- a-HfO₂ with a surface OH coverage of 6.7 per nm², reaction [C2H2N3]* + Hf(NMe2)4 → NMe2* + [C2H2N3]Hf(NMe2)3* (Hf(NMe2)4 = tetrakis(dimethylamido)hafnium) at a full inhibitor layer of 1,2,4-triazole (bound by triazole + OH* → C2H2N3* + H2O; 4.2 per nm²), less one molecule per cell,, 1.19 nm² supercell: HSE06-D3(BJ)//r2SCAN+rVV10 (remark: not checked against measurements; from a constrained structure, not a true saddle; one patch of a glass that a learned potential made) TS energy relative to separated reactants -0.10 eV, reaction barrier from the adsorbed state 1.12 eV
- H* on Ru(0001) with 5.9 pre-adsorbed O* per nm², surface cell area 1.02 nm²: rev-vdW-DF2 (remark: this method missed its lab check on clean surfaces) formation energy relative to H₂(g) -0.31 eV, adsorption energy difference from the bare surface (positive if weaker) 0.30 eV
- copper [Fm3̄m], Ga(Cu): PBEsol + defect scattering theory residual resistivity per atomic percent in the dilute limit 1.15 μΩ cm per at.%
- ordered Hf₀.₅Zr₀.₅O₂ [P2₁], Cuᵢ, ordered alloy: HSE06 (remark: a lower state may be missing; the carriers may be the host's own; this method missed its lab check on levels) zero-phonon line (ZPL) for electron capture at q = +2 3.60 eV, lattice relaxation energy for electron capture by the +2 charge state 1.24 eV, average vibrational quantum for electron capture by a centre of charge +2 69 meV, lower bound on the Huang–Rhys factor S for electron capture in charge state +2 18.0, classical electron capture barrier ΔE_b (initial charge +2) 1.13 eV, PL peak position for radiative electron capture by the +2 charge state 2.36 eV
- the gas-phase dissociation MoHF2 → MoHF + F: PBE0-D3(BJ)//ωB97X-D3(BJ) (remark: not checked against measurements) dissociation energy at 0 K 5.23 eV
- alpha-quartz silicon(IV) oxide [P3₂21], B(O): r2SCAN (remark: the spin is unsure; a lower state may be missing) unpaired-electron count n_unp at a net charge of +1 0.0
- an isolated pair of neutral Mg and Te atoms, lowest electronic state found, relative to the separate atoms: scalar-relativistic Hartree-Fock (remark: not checked against measurements) pair potential V(r) at r = 0.2 Å 11020.7 eV, pair potential V(r) at r = 0.25 Å 6800.4 eV, pair potential V(r) at r = 0.3 Å 4527.4 eV, pair potential V(r) at r = 0.35 Å 3161.7 eV, pair potential V(r) at r = 0.45 Å 1619.4 eV, pair potential V(r) at r = 0.5 Å 1198.8 eV
- reaction CoF₂Cl(g) + e⁻ → CoFCl(g) + F⁻(g): r2SCAN-D4//ωB97X-D3(BJ) (remark: not checked against measurements) 0 K thermochemical limit for the reaction 0.42 eV
- AlN(0001) with every outermost Al atom capped, 75% by NH₂ and 25% by NH₃, reaction Mo(MeCp)(CO)2(NO) → Mo(MeCp)(CO)(NO)* + CO (Mo(MeCp)(CO)2(NO) = dicarbonyl(methylcyclopentadienyl)(nitrosyl)molybdenum), cell footprint 1.00 nm², gas pressure set to 10 Pa: transition-state theory on optB88-vdW//r2SCAN+rVV10 (remark: not checked against measurements; the polar slab has an unscreened field) Arrhenius desorption energy E_des of the gaseous product, T = 250 °C 0.17 eV, log10 of the desorption rate constant of the gaseous product in s⁻¹ at 250 °C 12.0
- isolated neutral Sc–Sn atom pair, lowest electronic state found, relative to the separated-atom limit: scalar-relativistic r2SCAN (remark: not checked against measurements) pair potential V(r) at r = 2 Å 1.358 eV, pair potential V(r) at r = 2.2 Å -0.487 eV, pair potential V(r) at r = 2.4 Å -1.463 eV
- the gas-phase dissociation CH3CHFCH3⁺ → CH3CFCH3 + H⁺, parent molecule: 2-fluoropropane: ωB97M-V//ωB97X-D3(BJ) (remark: not checked against measurements) ΔE_diss(0 K) 6.80 eV
- wurtzite GaN with Y on 33.3% of the cation sites, stress-free, one quasi-random Ga32Y16N48 cell, single domain: PBEsol (remark: not checked against measurements) stress-form piezoelectric constant (e33) 1.91 C m⁻², stress-form piezoelectric constant (e31) -0.68 C m⁻², stress-form piezoelectric constant (e15) -0.36 C m⁻², effective piezoelectric stress coefficient e31,f of a clamped film -1.75 C m⁻²